Computed values

MgCp2 adsorbed on AlN(0001), with NH2 on three in four of the top Al atoms and NH3 on the rest, coverage 1.00 per nm², intact by r2SCAN+rVV10 (remark: the slab has an unscreened polarization field) -> shortest adsorbate-surface H(ads)···N(surf) contact (non-bonded) 2.62 Å, largest Mg-C bond length change upon adsorption 0.013 Å
aniline adsorbed on GaN(0001), with NH2 on three in four of the top Ga atoms and NH3 on the rest, intact molecule, surface coverage 0.95 nm^-2 by r2SCAN+rVV10 (remark: the slab has an unscreened polarization field) -> shortest adsorbate-surface H(ads)···N(surf) contact (non-bonded) 2.59 Å
C2H2 adsorbed on β-Si3N4(0001) with 6.0 NH2 and 6.0 NH per nm², coverage 0.67 per nm², intact by r2SCAN+rVV10 -> shortest adsorbate-surface H(ads)···N(surf) contact (non-bonded) 2.49 Å, largest C-H bond length change upon adsorption 0.006 Å, largest C-C bond length change upon adsorption 0.002 Å